DFT results

Compound, Space group, Case, Theory, Remark, Defect formation energy [eV]
NbMoN2, P3m1, "neutral Mo-on-Nb antisite (site 2 of 2), 32-atom cell, from the pure elements", MACE-MPA-0 (machine-learned potential), -, 1.27
SiGe2N4, P21/m, "neutral Ge vacancy (site 1 of 2), 28-atom cell, from the pure elements", PBE, doubtful: it includes the strain energy of another functional's geometry, 8.16
Zn2Hg2CdTe5, Cm, "Hg_Zn (q = 0) center (site 2 of 2), 30-atom cell, from the pure elements", LDA, -, 0.52
NbTaK2O6, P4/mmm, "V_O (q = 0) center (next to 2 Ta), 40-atom cell, from the pure elements", PBEsol, doubtful, 5.70
InTlN2, P3m1, "Tl_In (q = 0) center (site 2 of 2), 32-atom cell, from the pure elements", PBE, doubtful: it includes the strain energy of another functional's geometry, 1.86
SnSi3, P3m1, "V_Sn (q = 0) center, 36-atom cell, Si-rich", r²SCAN, doubtful, 3.16
AlLuO3, Cm, "V_Al (q = 0) center (4-fold site), 30-atom cell, from the pure elements", LAK, doubtful: it includes the strain energy of another functional's geometry, 12.31
ZrTiS2Se2, P-3m1, "O_i (q = 0) center, 24-atom cell, from the pure elements", rev-vdW-DF2, -, 0.77
VTiHf2O8, P2/m, "neutral vanadium-on-Hf antisite, 24-atom cell, from the pure elements", LDA, doubtful: it includes the strain energy of another functional's geometry, 3.78
Pt3S2Se4, C2/m, "V_Pt (q = 0) center (next to 1 S and 5 Se), 27-atom cell, from the pure elements", PET-OMat-S (machine-learned potential), doubtful: it includes the strain energy of another functional's geometry, 2.57
ZnGeN2, R3m, "O_i (q = 0) center, under -0.8% of biaxial strain in the (0001) plane (on the ordered crystal's own axes), 28-atom cell, from the pure elements", PBE, doubtful: it includes the strain energy of another functional's geometry, 1.45
antifluorite SnMg2, -, "V_Sn (q = 0) center, 24-atom cell, Mg-rich", r2SCAN+SOC, doubtful: it includes the strain energy of another functional's geometry, 1.81